Simulation summary

We ran PBE on monoclinic BaAl2TiO6 (space group P2_1/m) and found that its orientationally averaged effective hole mass (harmonic average) is 1.443 m_0. When monoclinic MoCrB8 (space group C2/m) (-0.8% uniaxial strain along [010]) is calculated with PBEsol, the electronic density of states near the Fermi level (within about 0.2 eV) is 0.095 states/eV per atom, the strain energy per atom is 0.791 meV per atom and the σ_uniaxial (tensile > 0) is -3.703 GPa. When tetragonal BaCdAsF (space group P4/nmm) (+3% uniaxial strain along [001]) is calculated with LDA, the orientationally averaged effective hole mass (harmonic average) is 0.321 m_0. When cesium silver antimony iodide double perovskite is calculated with PBEsol, the mass per unit volume is 5.051 g cm⁻³, the mean distance to the closest neighbouring atom is 3.178 Å, the a-axis length is 11.82 Å and the average distance from the I site to its 2 nearest neighbors is 2.956 Å. When an isolated sheet of SbInSe2Te (on the lattice of SbGaSe2Te) is calculated with HSE06, the calculated direct gap E_g,dir is 1.620 eV. We ran optB88-vdW on MnSb2Se4 (space group C2/m) (spins alternating (001) planes) and found that its maximum local spin moment is 4.183 μ_B. We ran HSE06 on cubic sodium selenoantimonate and found that its calculated direct gap E_g,dir is 1.864 eV. We ran PET-OMat-S (machine-learned potential) on rhombohedral YZnFeO4 (space group R3m) and found that its G_VRH is 56.69 GPa, its E_Hill is 150.3 GPa, its elastic tensor component C11 is 221.2 GPa, its elastic tensor component C12 is 108.2 GPa, its elastic tensor component C13 is 109.3 GPa and its elastic tensor component C33 is 200.5 GPa.